First-principles data

The hafnium self-interstitial in Hf$_{2}$ON$_{2}$ (I4/mmm, tetragonal) (growth conditions most conducive to defect formation) was studied in r²SCAN with HSE06 band edges (remark: further charges may be stable), where its formation energy with Fermi level at valence band top (charge +4) equals -1.83 eV, its formation energy with Fermi level at valence band top (charge +3) equals -1.46 eV, its formation energy with Fermi level at valence band top (charge +2) equals 0.02 eV, its formation energy with Fermi level at valence band top (charge +1) equals 2.90 eV and its formation energy with Fermi level at valence band top (charge 0) equals 5.88 eV.

Ge on Sb's site in RbSb2 (C2/m) (site 4i at 0.1 0 0.61, in the growth that favours it most) was studied in r²SCAN+rVV10 with HSE06 band edges, where its formation energy with Fermi level at valence band top (charge 0) equals 0.58 eV and its formation energy with Fermi level at valence band top (charge -1) equals 0.71 eV.